First-principles data

near-interface Si dangling bond with three Si back-bonds at HfO2/Si(001), 0.6 Å into the Si from interface 1, the upper (001) face of Si against HfO2, total charge 0, reaction: Si• + NH3 → Si-NH2 + H by HISS (remark: one path at one site in one model; the bonds that change differ from those named; the released atom ends up bonded, not free; the products have a lower arrangement; not checked against measurements) => E_FS − E(DB⁰) − E(NH3, gas) 0.77 eV